Calculated properties

* Al2NP in P3m1, trigonal: MACE-MPA-0 (machine-learned potential) incompressibility 118 GPa
* NbSn2S4Se2 in Cm, monoclinic: DFT (r2SCAN) (remark: doubtful: it includes the strain energy of another functional's geometry) formation energy per atom -0.62 eV/atom
* Ca2WMoO8 in C2, N substituting for O (site 1 of 4), 6.25% N: PBE0@PBE computed energy of the lowest unoccupied state relative to the highest occupied state 2.827 eV, total magnetization of the cell 1 Bohr magnetons, maximum local spin moment 0.249 Bohr magnetons
* (11-20) ZnSiN2 surface in R3m, rhombohedral, 9.2 Å film: PBEsol+D3(BJ) E_vac − E_VBM 5.47 eV
* KCaCO3F in P-6m2, (11-20) surface, 7.6 Å film: PBE+D3(BJ) computed minimum direct energy gap 4.237 eV
* (10-10) WTiN2 surface in P-3m1, trigonal, 9.9 Å film: RPBE work function 3.65 eV
* HfFeGe in P-62m: DFT (r2SCAN) (remark: doubtful) DOS spin polarization near EF -63.57 %, maximum local spin moment 2.285 Bohr magnetons
* K2NaCl3 in P-3m1, trigonal, sulfur on the chlorine site (next to 6 K), 1 in 12: DFT-PBEsol substitutional energy 3.56 eV